Simulation summary

Q: What does r2SCAN+rVV10 give for V_Se[0] in PdSe2 in Pbca (calculated in a cell of 24 atoms)?
A: The average outward relaxation of the first-neighbor shell around the defect is -0.001 Å and the maximum host-atom displacement is 0.143 Å.

Q: What does DFT-PBE give for V_Si[0] (site 3 of 5) in ordered TiSi0.875Ge0.125 in P2/m (calculated in a cell of 32 atoms)?
A: The average outward relaxation of the first-neighbor shell around the defect is -0.019 Å and the maximum host-atom displacement is 0.071 Å.